DFT results

LDA run on WGa2Ba3O9 (space group P-3m1) (remark: doubtful) finished: mean electron effective mass = 1.42 m_e
BEEF-vdW run on ordered Mg0.8Zn0.2S0.4Te0.2Se0.4 (space group Cm) finished: mean electron effective mass = 0.21 m_e
MS2 run on InK2H5 (space group P4/mmm) finished: mean electron effective mass = 0.43 m_e
r2SCAN run on Be2Si2BiSb3 (space group C2) finished: mean electron effective mass = 0.31 m_e
mTASK run on Al2Zn3Te6 (space group R3) finished: mean electron effective mass = 0.21 m_e
HISS run on ordered Hg0.4Mg0.6S0.6Te0.4 (space group R3m) finished: mean electron effective mass = 0.17 m_e
PBEsol+U run on CuFrO2 (space group Cmcm) (remark: doubtful) finished: mean electron effective mass = 1.52 m_e
AK13 run on In3AlP2Sb2 (space group Cmm2) finished: mean electron effective mass = 0.12 m_e
PBEsol run on ScCaKF6 (space group P-6) (remark: doubtful) finished: mean electron effective mass = 7.07 m_e
BLYP run on HfCu2BaTe4 (space group I222) finished: mean electron effective mass = 0.51 m_e
r2SCAN run on HfSnO3 (space group R3m) finished: mean electron effective mass = 0.40 m_e
r2SCAN run on BeZn4SeTe4 (space group Imm2) finished: mean electron effective mass = 0.16 m_e
rSCAN run on GaAlSe5 (space group I-4) (remark: doubtful) finished: mean electron effective mass = 0.64 m_e
LMBJ run on Zn2GaBiO6 (space group R3) finished: mean electron effective mass = 0.35 m_e
r2SCAN+D3(BJ)-ATM run on Rb4H2O2BrCl (space group Pm) finished: mean electron effective mass = 0.42 m_e
r2SCAN run on GaKSe2 (space group C2/c) (remark: doubtful) finished: mean electron effective mass = 0.97 m_e
r2SCAN-L run on InBaBO3F2 (space group P63/m) finished: mean electron effective mass = 0.52 m_e
rVV10 run on HfGa2CdO6 (space group P-3m1) finished: mean electron effective mass = 0.27 m_e
rev-vdW-DF2 run on HgAg2SiS2Se2 (space group C2) finished: mean electron effective mass = 0.18 m_e
r2SCAN run on Sn2Cd3BaO8 (space group Pm) finished: mean electron effective mass = 0.24 m_e
vdW-DF2 run on ordered Cs0.5Rb0.5NaS (space group P4mm) finished: mean electron effective mass = 0.27 m_e
rVV10 run on As2SSe2 (space group R-3m) (remark: doubtful: the gap is so narrow that the bands may be inverted) finished: mean electron effective mass = 0.11 m_e
r2SCAN run on SrCu2SiSe4 (space group I-42m) finished: mean electron effective mass = 0.20 m_e
HSE06 run on SrNaSCl (space group R3m) finished: mean electron effective mass = 0.36 m_e
GFN1-xTB (tight binding) run on TiSi4C5 (space group Imm2) (remark: doubtful) finished: mean electron effective mass = 4.92 m_e
PBEsol run on TlRb2Cs2Br5 (space group C2) (remark: doubtful) finished: mean electron effective mass = 0.66 m_e
r2SCAN run on Sn2CdSrO6 (space group R3) finished: mean electron effective mass = 0.26 m_e
optB88-vdW run on ordered Mg0.2Cd0.8Te (space group I-4m2) finished: mean electron effective mass = 0.08 m_e
PBEsol run on ScYNiSiO6 (space group R3) (remark: doubtful) finished: mean electron effective mass = 8.66 m_e
BEEF-vdW run on MoKLiO4 (space group I-4) finished: mean electron effective mass = 2.99 m_e
LDA+SOC run on LiScRhP (space group F-43m) finished: mean electron effective mass = 0.44 m_e
r2SCAN run on NaSbW2O8 (space group I-4) finished: mean electron effective mass = 1.09 m_e